Crystal & Space group & Case & Functional & Remark & Result \\
\hline
Zr2AuGe2 & P4/mbm & - & rev-vdW-DF2 & - & density of states within about 0.2 eV of the Fermi energy 0.382 states/eV per atom \\
Ru2CuAl3 & P4/nmm & (100) surface, 8.5 Å film & LDA & - & density of states within about 0.2 eV of the Fermi energy 0.516 states/eV per atom \\
Ba2CaBiO6 & R-3 & (11-20) face, 6.1 Å thick film & r2SCAN+D3(BJ) & - & density of states within about 0.2 eV of the Fermi energy 1.194 states/eV per atom \\
Y2IrSi2 & C2/m & (010) surface, 6.3 Å film & HSE & - & density of states within about 0.2 eV of the Fermi energy 0.550 states/eV per atom \\
MnAu6Ag2 & C2/m & - & r2SCAN+rVV10 & - & density of states within about 0.2 eV of the Fermi energy 0.269 states/eV per atom; spin polarization P close to the Fermi level -2.18 %; maximum local spin moment 4.418 Bohr magnetons \\
CrRu2 & C2/m & (0 0 1) face, 6.0 Å thick film & LDA & - & density of states within about 0.2 eV of the Fermi energy 1.428 states/eV per atom; spin polarization P close to the Fermi level -0.83 %; maximum local spin moment 1.432 Bohr magnetons \\
HgTl & Pm-3m & (1 1 0) face, 13.3 Å thick film & SG4 & - & density of states within about 0.2 eV of the Fermi energy 0.432 states/eV per atom \\
Sr2Ni3 & P-3m1 & (10-10) face, 10.5 Å thick film & WC & doubtful: the cells may be in different spin or electronic states, so their differences needn't come from the stated change & density of states within about 0.2 eV of the Fermi energy 1.161 states/eV per atom \\